crystal  system  functional  remark  result
F⁻ attack on GeH₃-H in water with cleavage of the Ge–H bond  direct mechanism with no adduct intermediate, 3 additional explicit waters, etchant concentration 1 mol/L  ωB97M-V/SMD//B3LYP-D4  this method missed its lab check  ΔG of the reactant complex vs. separated reactants (25 °C) 29.9 kJ/mol; G(TS) − ΣG(isolated reactants) at 25 °C for Ge–F formation and Ge–H scission with H transfer 170.6 kJ/mol; relative free energy of the product complex (PC) at 25 °C, with the sum of the isolated reactants set to zero 40.3 kJ/mol
scission of the boron–fluorine bond of the anion [B(OH)₂F-F]⁻ by aqueous OH⁻  dissociative reaction path, 1 M etchant, 3 added explicit waters  LC-ωPBE-D3(BJ)/SMD//B3LYP-D4  this method missed its lab check; continuum solvation is poor at so high a charge  ΔG of the reactant complex vs. separated reactants (25 °C) 37.9 kJ/mol; Gibbs energy of the first transition state relative to the separated reactants (B-F breaks, 25 °C) 73.6 kJ/mol; free energy of the bond-cleaved intermediate (no replacement group bound) with respect to the isolated reactants at 25 °C 43.4 kJ/mol; Gibbs energy change from the separated reactants to transition state 2 (formation of the B–O bond accompanied by hydrogen transfer) at 25 °C 86.3 kJ/mol; relative free energy of the product complex (PC) at 25 °C, with the sum of the isolated reactants set to zero 3.4 kJ/mol
the aqueous cleavage of the Si-N bond of Si(NH2)2F-NHSiH3 (a cluster model of silicon nitride) by HF2⁻  1 further explicit water, etchant at 1 mol/L, associative path  LC-ωPBE-D3(BJ)/SMD//B3LYP-D4  this method missed its lab check; with so few waters the separated reactants lie too high, so the etchant seems too reactive  ΔG of the reactant complex vs. separated reactants (25 °C) 28.5 kJ/mol; activation free energy ΔG‡ from the isolated reactants to TS1 at 25 °C (H transfer with formation of the Si-F bond) 49.0 kJ/mol; G_rel of the 1st intermediate (adduct, T = 25 °C, referenced to separated reactants) 27.7 kJ/mol; Gibbs free energy of the second intermediate (adduct) relative to the separated reactants at 25 °C -9.4 kJ/mol; ΔG‡ for Si-F bond formation via TS3 measured from the separated reactants at 25 °C 40.4 kJ/mol; relative Gibbs energy of intermediate 3 (adduct, 25 °C, separated reactants = 0) -7.5 kJ/mol
aqueous cleavage of the Si-N bond of Si(NH2)3-NH2 (a cluster model of silicon nitride) by H2O2 (keeping its O-O bond)  microsolvated by 3 extra waters, 1 mol/L etchant, associative route  r2SCAN-D4/SMD//B3LYP-D4  this method missed its lab check  ΔG of the reactant complex vs. separated reactants (25 °C) -1.6 kJ/mol; first transition-state free energy referenced to the reactants at infinite separation (silicon–oxygen bond formation, 25 °C) 40.4 kJ/mol; Gibbs free energy of the intermediate (adduct) relative to the separated reactants at 25 °C -19.0 kJ/mol; G_rel(TS2) at 25 °C (Si–N bond rupture, isolated reactants = 0) -3.1 kJ/mol; relative free energy of the product complex (PC) at 25 °C, with the sum of the isolated reactants set to zero -73.0 kJ/mol
aqueous cleavage of the Si-O bond of SiF2-O in the ring SiF2O(SiH2O)3 (a cluster model of SiO2) by HF with H3O⁺  associative mechanism, 3 additional explicit waters, preformed etchant complex at 1 mol/L  ωB97M-V/SMD//B3LYP-D4  this method missed its lab check  ΔG of the reactant complex vs. separated reactants (25 °C) 36.8 kJ/mol; activation free energy ΔG‡ from the isolated reactants to TS1 at 25 °C (H transfer with formation of the Si-F bond) 53.0 kJ/mol; G_rel of the 1st intermediate (adduct, T = 25 °C, referenced to separated reactants) 36.0 kJ/mol; Gibbs free energy of the second intermediate (adduct) relative to the separated reactants at 25 °C 47.0 kJ/mol; relative Gibbs energy of intermediate 3 (adduct, 25 °C, separated reactants = 0) 49.7 kJ/mol; relative free energy of the product complex (PC) at 25 °C, with the sum of the isolated reactants set to zero 40.0 kJ/mol
aqueous reaction Si(NHSiH₃)₃-NH₂ + F⁻ (Si–N cleavage, SiN_x cluster model)  microsolvated by 3 extra waters, 1 mol/L etchant, associative route  ωB97M-V/C-PCM//B3LYP-D4  this method missed its lab check  ΔG of the reactant complex vs. separated reactants (25 °C) 35.8 kJ/mol; first transition-state free energy referenced to the reactants at infinite separation (silicon–fluorine bond formation, 25 °C) 56.5 kJ/mol; G_rel of the 1st intermediate (adduct, T = 25 °C, referenced to separated reactants) 43.1 kJ/mol; Gibbs free energy of the second intermediate (adduct) relative to the separated reactants at 25 °C 36.3 kJ/mol; free energy at 25 °C of the third activated complex (cleavage of the Si-N bond) with the separated reactants taken as zero 63.5 kJ/mol; relative free energy of the product complex (PC) at 25 °C, with the sum of the isolated reactants set to zero -21.0 kJ/mol
reaction of the OH⁻ anion with Si(OH)₂F–OSi(OH)₃ (model compound for SiO₂) that cleaves the Si–O linkage in water  microsolvated by 4 extra waters, 1 mol/L etchant, associative route  ωB97M-V/SMD//B3LYP-D4  this method missed its lab check  ΔG of the reactant complex vs. separated reactants (25 °C) -37.5 kJ/mol; activation free energy ΔG‡ from the isolated reactants to TS1 at 25 °C (H transfer with formation of the Si-O bond) -12.7 kJ/mol; Gibbs free energy of the intermediate (adduct) relative to the separated reactants at 25 °C -42.8 kJ/mol; G_rel(TS2) at 25 °C (Si–O bond rupture, isolated reactants = 0) -6.8 kJ/mol; relative free energy of the product complex (PC) at 25 °C, with the sum of the isolated reactants set to zero -29.7 kJ/mol
aqueous cleavage of the Ga-O bond of Ga(OH)2(H2O)-OSn(OH)3 (a cluster model of an oxide of In, Ga, Zn or Sn, such as IGZO or ITO) by F⁻  plus 3 explicit H2O, etchant conc. 1 M, route beginning with attachment of the incoming group to the metal  PBE0-D3(BJ)/SMD//B3LYP-D4  this method missed its lab check; includes the metal's uptake of water; the metal may hold too few waters; forms with a further bridge, which can be much lower, were left out  ΔG of the reactant complex vs. separated reactants (25 °C) -57.0 kJ/mol; activation free energy ΔG‡ from the isolated reactants to TS1 at 25 °C (H transfer with formation of the Ga-F bond) -35.9 kJ/mol; relative free energy of the pre-cleavage intermediate carrying a new non-aqua ligand on the metal (25 °C, sum of isolated reactants set to zero) -63.7 kJ/mol; G_rel(TS2) at 25 °C (Ga–O bond rupture, isolated reactants = 0) -47.3 kJ/mol; relative free energy of the product complex (PC) at 25 °C, with the sum of the isolated reactants set to zero -51.9 kJ/mol
aqueous-phase B–O bond scission by H2O in the BF₂–OSi(OH)₃ cluster model of borosilicate glass  microsolvated by 3 additional waters, in pure water, associative channel  PBE0-D3(BJ)/SMD//B3LYP-D4  this method missed its lab check  ΔG of the reactant complex vs. separated reactants (25 °C) 3.2 kJ/mol; G_rel of the 1st intermediate (adduct, T = 25 °C, referenced to separated reactants) -39.7 kJ/mol; TS2 free energy vs. free reactants (3 H transfers, 25 °C) -18.1 kJ/mol; Gibbs free energy of the second intermediate (adduct) relative to the separated reactants at 25 °C -16.6 kJ/mol; free energy at 25 °C of the third activated complex (cleavage of the B-O bond) with the separated reactants taken as zero 9.0 kJ/mol; relative free energy of the product complex (PC) at 25 °C, with the sum of the isolated reactants set to zero -26.3 kJ/mol
Si–H bond scission by H₂F₃⁻(aq) in the Si(OSiH₃)₃–H cluster representing the native oxide of Si  microsolvated by 3 extra waters, 1 mol/L etchant, associative route  ωB97M-V/SMD//B3LYP-D4  this method missed its lab check  ΔG of the reactant complex vs. separated reactants (25 °C) 32.9 kJ/mol; ΔG_TS1 vs. isolated reactants (Si–F bond making plus 2 H transfers, T = 25 °C) 57.1 kJ/mol; G_rel of the 1st intermediate (adduct, T = 25 °C, referenced to separated reactants) 37.9 kJ/mol; Gibbs energy change from the separated reactants to transition state 2 (formation of the Si–F bond accompanied by hydrogen transfer) at 25 °C 75.3 kJ/mol; Gibbs free energy of the second intermediate (adduct) relative to the separated reactants at 25 °C 48.6 kJ/mol; Gibbs energy of the third transition state relative to the separated reactants (Si-H breaks and 3 H transfers, 25 °C) 76.6 kJ/mol
Si–N bond cleavage by aqueous OH⁻ in the silicon nitride cluster model Si(NH₂)₂F-NH₂  microsolvated by 3 extra waters, 1 mol/L etchant, associative route  LC-ωPBE-D3(BJ)/SMD//B3LYP-D4  this method missed its lab check  ΔG of the reactant complex vs. separated reactants (25 °C) 34.4 kJ/mol; activation free energy ΔG‡ from the isolated reactants to TS1 at 25 °C (H transfer with formation of the Si-O bond) 70.9 kJ/mol; G_rel of the 1st intermediate (adduct, T = 25 °C, referenced to separated reactants) 8.6 kJ/mol; Gibbs free energy of the second transition state (H transfer) relative to the separated reactants at 25 °C 9.7 kJ/mol; Gibbs free energy of the second intermediate (adduct) relative to the separated reactants at 25 °C -0.1 kJ/mol; relative Gibbs energy of intermediate 3 (adduct, 25 °C, separated reactants = 0) -1.6 kJ/mol
F⁻-induced Si–O bond scission in the SiO₂ model cluster Si(OH)₃-OSiH₃ in water  1 further explicit water, etchant at 1 mol/L, associative path  PBE0-D3(BJ)/SMD//B3LYP-D4  this method missed its lab check; with so few waters the separated reactants lie too high, so the etchant seems too reactive  ΔG of the reactant complex vs. separated reactants (25 °C) -21.6 kJ/mol; first transition-state free energy referenced to the reactants at infinite separation (silicon–fluorine bond formation, 25 °C) 9.1 kJ/mol; Gibbs free energy of the intermediate (adduct) relative to the separated reactants at 25 °C -11.2 kJ/mol; G_rel(TS2) at 25 °C (Si–O bond rupture, isolated reactants = 0) 21.8 kJ/mol; relative free energy of the product complex (PC) at 25 °C, with the sum of the isolated reactants set to zero -6.4 kJ/mol